{"formula": "La6SnBi", "sg": "P4/mmm", "case": "Ga-on-Sn substitution, 1 in 4", "xc": "HSE06 hybrid DFT", "density of electronic states g(E) within roughly 0.4 eV on either side of the Fermi level [states/eV per atom]": 1.037}
{"formula": "CuGeSiP3 (010) surface", "sg": "Cm", "case": "7.5 Å film", "xc": "r2SCAN meta-GGA", "conduction band minimum below the vacuum level [eV]": 5.1}
{"formula": "IrPd3Ge2Si2", "sg": "Pm", "xc": "r2SCAN-L", "remark": "doubtful: it includes the strain energy of another functional's geometry", "formation enthalpy [eV/atom]": -0.4}
{"formula": "Al4CO4", "sg": "Cmc21", "case": "Cr-on-Al substitution (site 2 of 3), 1 in 24", "xc": "WC", "remark": "doubtful", "computed widest DOS gap near the Fermi level E_F [eV]": 1.129}
{"formula": "In3Ga2AsSb4", "sg": "Cm", "case": "(010) surface, 6.7 Å film", "xc": "r2SCAN meta-GGA", "mean NN distance [angstrom]": 2.640, "distance between the top and bottom atomic planes of the slab [angstrom]": 5.094, "shortest interatomic distance d_min [angstrom]": 2.419}
{"formula": "LiTiSi2O6 (001) surface", "sg": "C2/c", "case": "9.9 Å film", "xc": "r2SCAN+D3(BJ)", "ionization energy [eV]": 5.9}
{"formula": "As2Se3", "sg": "P-3m1", "case": "two-dimensional crystal, 1 layer", "xc": "PBEsol+D3(BJ)", "CBM effective mass [mₑ]": 0.10}
{"formula": "ScBi2S4Br", "sg": "C2/m", "case": "neutral S-on-Bi antisite, 48-atom cell", "xc": "r2SCAN meta-GGA", "remark": "doubtful", "computed widest DOS gap near the Fermi level E_F [eV]": 0.633}
{"formula": "ordered Ta0.75Nb0.25P (100) surface", "sg": "Imm2", "case": "8.2 Å film", "xc": "HSE06 hybrid DFT", "computed E_g [eV]": 0.0}
{"formula": "Ti5WRu6 (001) surface", "sg": "Immm", "case": "12.9 Å film", "xc": "DFT-LDA", "computed E_g [eV]": 0.0}
{"formula": "ZrRh6Ge4", "sg": "P-6m2", "case": "neutral C interstitial, 33-atom cell", "xc": "BLYP", "density of electronic states g(E) within roughly 0.4 eV on either side of the Fermi level [states/eV per atom]": 0.453}
{"formula": "IrRh3", "sg": "Pmmm", "xc": "DFT-LDA", "density of electronic states g(E) within roughly 0.2 eV on either side of the Fermi level [states/eV per atom]": 1.218, "mean carrier speed at the Fermi energy [10⁵ m/s]": 4.371}
{"formula": "CdInSbS (11-20) surface", "sg": "R3m", "case": "6.6 Å film", "xc": "HSEsol", "ionization energy [eV]": 5.5}
{"formula": "ordered In0.25Al0.75P0.5Sb0.5", "sg": "P3m1", "case": "neutral Sb-on-In antisite, 32-atom cell", "xc": "DD-RSH-CAM", "computed widest DOS gap near the Fermi level E_F [eV]": 0.341, "computed occupied-unoccupied gap [eV]": 0.341}
{"formula": "ordered Ba0.5Sr1.5Zn", "sg": "C2/m", "xc": "HSEsol", "density of electronic states g(E) within roughly 0.4 eV on either side of the Fermi level [states/eV per atom]": 0.959}
{"formula": "In3Ga3As5Sb", "sg": "Pmm2", "case": "P-on-Sb substitution, 1 in 4", "xc": "r2SCAN+SOC", "remark": "doubtful: it includes the strain energy of another functional's geometry", "substitutional energy [eV]": -0.5}
{"formula": "Nb2In5", "sg": "P4/mbm", "case": "(100) surface, 15.0 Å film", "xc": "r2SCAN+D3(BJ)", "computed E_g [eV]": 0.0}
{"formula": "TaCoAl5", "sg": "P4/mmm", "case": "Ir-on-Co substitution, 1 in 4", "xc": "HSE06 hybrid DFT", "substitutional energy [eV]": -1.5}
{"formula": "Mn6Ge2P", "sg": "P-62m", "case": "neutral vacancy on the Ge sublattice, 27-atom cell", "xc": "r2SCAN meta-GGA", "average outward breathing displacement of the defect's nearest neighbours [angstrom]": -0.007, "maximum atomic displacement in the host lattice [angstrom]": 0.104}
{"formula": "Y3NbRu4", "sg": "P4/mmm", "case": "Ir substituting for Ru (8-fold site), 1 in 16", "xc": "HSE06 hybrid DFT", "remark": "doubtful: it includes the strain energy of another functional's geometry", "substitutional energy [eV]": -1.1}
{"formula": "AgCuAl", "sg": "P21/m", "xc": "MACE-MPA-0 (machine-learned potential)", "cell volume per atom [A^3/atom]": 15}
{"formula": "ordered Mg0.75Cd0.125Zn0.125O", "sg": "C2/m", "xc": "MACE-MPA-0 (machine-learned potential)", "bulk elastic modulus [GPa]": 147}
{"formula": "Zr4NbC4", "case": "thin film exposing the (001) face, about 9 Å thick (on the ordered crystal's own axes)", "xc": "r2SCAN meta-GGA", "density of electronic states g(E) within roughly 0.2 eV on either side of the Fermi level [states/eV per atom]": 0.428}
{"formula": "Mg3ZrPd4", "sg": "P4/mmm", "case": "neutral vacancy on the Mg sublattice (14-fold site), 32-atom cell", "xc": "BEEF-vdW", "density of electronic states g(E) within roughly 0.4 eV on either side of the Fermi level [states/eV per atom]": 0.547}
{"formula": "AgAlO2", "sg": "P63/mmc", "case": "Pt-on-Al substitution, 1 in 8", "xc": "r2SCAN meta-GGA", "cell length a [angstrom]": 2.909, "lattice parameter c [angstrom]": 12.44, "average bond length at the dopant site (6 nearest neighbors) [angstrom]": 2.037, "ΔV/V (per-atom volumes) [%]": 3.501}
{"formula": "Ba2GeO2S2", "sg": "P21/m", "case": "(010) surface, 15.3 Å film", "xc": "HSE06 hybrid DFT", "computed smallest valence-to-conduction band gap at the same k-point [eV]": 4.289}
{"formula": "Na2TcI6", "sg": "R-3", "xc": "r2SCAN+rVV10", "cell length a [angstrom]": 7.501, "lattice parameter c [angstrom]": 18.85}
{"formula": "Ta5Si3", "sg": "Fmmm", "case": "Pd substituting for Si (9-fold site), 1 in 12", "xc": "HISS", "density of electronic states g(E) within roughly 0.4 eV on either side of the Fermi level [states/eV per atom]": 0.214}
{"formula": "LaRhPdP2 (100) surface", "sg": "P4/nmm", "case": "4.2 Å film", "xc": "TM", "remark": "doubtful: it includes the strain energy of another functional's geometry", "γ_surf [J m-2]": 1.4}
{"formula": "B3Si", "sg": "Imma", "case": "Se substituting for Si (site 1 of 2), 1 in 16", "xc": "SOGGA", "substitutional energy [eV]": 0.6}
{"formula": "TeO2 (100) surface", "sg": "Fdd2", "case": "9.7 Å film", "xc": "TM", "ionization energy [eV]": 6.3}
{"formula": "Ni5S8", "sg": "C2/m", "xc": "DFT (PBEsol)", "density of electronic states g(E) within roughly 0.4 eV on either side of the Fermi level [states/eV per atom]": 0.585}